First-principles data

Formula & Space group & System & observed & Functional & Remark & Result \\
\hline
Sn$_{2}$TiZrO$_{6}$ & P4/mmm, #123 & - & - & HSE & - & calculated smallest direct gap 2.503 eV \\
Na$_{4}$Cr$_{6}$TlO$_{12}$ & P$\bar{1}$, #2 & - & - & PBE+U & - & volume 11.7 Å³ per atom \\
CrTaSe$_{4}$ & Cmmm, #65 & - & - & SevenNet-l3i5 (machine-learned potential) & - & lowest optical phonon at the zone centre (negative if imaginary) -45.05 cm⁻¹ \\
In$_{4}$TeSe$_{2}$S & P3m1, #156 & - & - & PET-MAD-S 1.6+D3(BJ) (machine-learned potential) & without LO-TO splitting & highest zone-center phonon 263 cm⁻¹ \\
TiHf$_{2}$NbO$_{8}$ & Pmmm, #47 & - & - & SevenNet-0 (machine-learned potential) & - & shear modulus (Hill average) 77.22 GPa; Young's modulus (Hill average) 205.9 GPa; Poisson's ratio (Hill average) 0.333; longitudinal speed of sound in a polycrystal 6.570 km/s; transverse speed of sound in a polycrystal 3.287 km/s; elastic Debye temperature 478.0 K \\
TaVS2Se2 & P3m1 & - & - & GGA-PBEsol & - & magnetic moment 0.13 μB per atom \\
zincblende GaAs & F$\bar{4}$3m, #216 & - & bulk modulus 75.5 GPa & vdW-DF-cx & - & bulk modulus 68 GPa \\
LiInSe$_{2}$ & P$\bar{4}$m2, #115 & - & - & GGA-PBEsol & - & electron effective mass 0.15 electron masses \\
Li$_{3}$PS$_{4}$ & I$\bar{4}$2m, #121 & +2% strain applied along the [110] axis & - & RPBE+D3 & - & volume 19.2 Å³ per atom \\
ordered Cd$_{0.5}$Zn$_{0.5}$S & P$\bar{4}$m2, #115 & -4.5% strain applied along the [100] axis & - & GW (G0W0@PBE) & - & calculated smallest direct gap 2.042 eV \\
B2NP & P-6m2 & at 3 GPa & - & PET-MAD-S 1.6+D3(BJ) (machine-learned potential) & - & lowest optical phonon at the zone centre (negative if imaginary) -181.8 cm⁻¹ \\
B2 LuIr & Pm-3m & - & - & LAK & doubtful: the k-mesh, or the interpolation on it, may be too coarse & density of states within about 0.2 eV of the Fermi level 0.126 states/eV per atom \\
SnSe & - & 2D sheet & - & DFT-LDA & - & electron affinity 3.76 eV \\
ordered EuS$_{0.5}$Te$_{0.5}$ & P4/mmm, #123 & - & - & GGA-PBEsol & - & magnetic moment 3.49 μB per atom \\
SiWO$_{5}$ & Pmma, #51 & - & - & CHGNet 0.3.0 (machine-learned potential) & - & lowest optical phonon at the zone centre (negative if imaginary) -129.6 cm⁻¹ \\
Bi$_{2}$GaSbTe$_{6}$ & - & 2D sheet & - & GGA-PBE & - & electron affinity 4.79 eV \\